Simulation summary

Task: estimate the RPBE result for the orthorhombic BaMg₅Ga₃(001) surface in Cmcm, orthorhombic (slab: large).
Answer: E_ad of O using RPBE -1.70 eV

Task: estimate the RPBE result for the (110) surface of B2 FeRh in Pm-3m.
Answer: E_ad of O using RPBE -0.071 eV

Task: estimate the RPBE result for the tetragonal CeCuAsH(102) surface in P4/nmm, tetragonal (slab: large).
Answer: E_ad of O using RPBE -2.221 eV

Q: What does RPBE give for the (103) surface of PrNi2P2 in I4/mmm?
A: The E_ad of O using RPBE is -0.59 eV, the E_ad of N using RPBE is 0.09 eV and the DFT-RPBE ΔΔE_ads(N − O) is 0.688 eV.